Computed values

a-InGaZnO4 (low density, 4.75 g/cc), In atom (bonded to 5 O; 3.85 Å from the defect) at an O vacancy holding one H (charge +1; as H on metal; the missing O was bonded to 2 Ga and 1 Zn; nearest metals Zn at 2.0 Å, Ga at 2.5 Å, Ga at 3.3 Å, In at 3.6 Å and In at 3.7 Å); LAK on r2SCAN geometries (remark: such values missed their lab check, which had only other elements; a learned potential made the glass; includes a lasting rearrangement of the glass); ¹¹⁵In NMR quadrupolar coupling parameter C_Q: 205 MHz